DFT results

## gaseous FeMe2⁻, quartet, anion of: dimethyliron
ωB97X-D3(BJ) results
Fe–C distance (center to ligand): 2.060 Å
C-Fe-C bond angle: 179 °